Simulation summary

α-cristobalite SiO2(101) surface with 4.9 single silanol groups per nm², band of the O-H stretch of OH bonded to Ga (2 modes per cell) at the reacting site before the step Ga-O-H* + HfCl4 → Ga-O-HfCl3* + HCl (earlier: GaMe3 binds at O-H and loses Me as CH4, then H2O replaces the grafted group's Me with OH, releasing CH4 (twice)), 1.6 nm² cell by r²SCAN+rVV10 (remark: not checked against measurements) → surface-normal component of the infrared intensity per cell 35 km/mol